compound & system & method & remark & largest gallium shift from the ideal position [angstrom] & largest oxygen shift from the ideal position [angstrom] \\
\hline
anatase TiO2 with 2 Ga for Ti and 1 O vacancy in 24 formula units & lowest arrangement found, stress-free, space group Pm & r²SCAN+rVV10 & not checked against measurements & 0.26 & 1.52 \\